First-principles data

* a Si dangling bond (backed by three Si) near the interface of SiO2 on Si(001) (model 3), 0.8 Å into the Si from interface 2, total charge 0, reaction: Si• + H2O → Si-OH + H: DFT (r2SCAN) (remark: one path at one site in one model; the bonds that change differ from those named; the released atom ends up bonded, not free; an end point may not be fully relaxed; not checked against measurements) energy of the transition state relative to the neutral dangling bond alone and H2O in the gas 0.78 eV